DFT results

With GGA-PBE, we obtain for a neutral P-on-Ga antisite in wurtzite GaP (P63mc) (36-atom cell) an average displacement of first-nearest-neighbor atoms away from the defect site of 0.040 Å and a largest atomic shift in the host crystal of 0.041 Å.
With r²SCAN, we obtain for a neutral C vacancy defect in Si3C (P-4m2, no. 115) (simulation box of 32 atoms) an average displacement of first-nearest-neighbor atoms away from the defect site of -0.092 Å and a largest atomic shift in the host crystal of 0.252 Å.
With r²SCAN, we obtain for a neutral H vacancy in NaHS (P21/m) (36-atom cell) an average displacement of first-nearest-neighbor atoms away from the defect site of -0.038 Å and a largest atomic shift in the host crystal of 0.087 Å.
With GGA-PBEsol, we obtain for a neutral S vacancy defect in wurtzite ZnS (P63mc, no. 186) (simulation box of 36 atoms) an average displacement of first-nearest-neighbor atoms away from the defect site of -0.318 Å and a largest atomic shift in the host crystal of 0.517 Å.